PBEsol gives ScCrGe2 (Cmcm) (on the lattice of YCrGe2) a magnetic moment of 0.55 μB/atom.

PBE gives rhombohedral Mg2PBr (R3m) a lattice constant a of 4.284 Å, a lattice constant c of 21.42 Å, a density of 2.334 g/cm³, a mean distance to the nearest neighbour of 2.510 Å, a shortest distance from Mg to its first shell of neighbours of 2.391 Å and a longest distance from Mg to its first shell of neighbours of 2.485 Å.

PBE gives orthorhombic CdZn2Te3 (C2221) (+2.25% isotropic strain within the (100) plane) an electron effective mass of 0.06 m_e.

MACE-MPA-0 (machine-learned potential) predicts that monoclinic W2MoSi6 (C2/m) (-0.5% isotropic strain within the (010) plane) (remark: without LO-TO splitting) has a highest zone-center phonon of 405 cm-1.